Task: estimate the rSCAN result for hexagonal TaCu5 in P-62m.
Answer: density of states within about 0.2 eV of the Fermi energy 0.399 states/eV per atom